Calculated properties

Au6InSb (I4/mmm) / SevenNet-0 (machine-learned potential) (remark: without LO-TO splitting) / ω<sub>max</sub>(Γ): 143 cm⁻¹
BaPd2Si2 (P4/nmm) / MACE-MPA-0 (machine-learned potential) (remark: without LO-TO splitting) / ω<sub>max</sub>(Γ): 260 cm⁻¹
intermetallic BaCe<sub>4</sub>Y<sub>4</sub> (I4/mmm) / DFT (PBEsol) (remark: without LO-TO splitting) / ω<sub>max</sub>(Γ): 136 cm⁻¹
C<sub>28</sub>H<sub>16</sub>S<sub>2</sub> (P2<sub>1</sub>/c), at 6 GPa / HSE06+D3(BJ) (remark: doubtful: the cell isn't fully relaxed; without LO-TO splitting) / ω<sub>max</sub>(Γ): 3360 cm⁻¹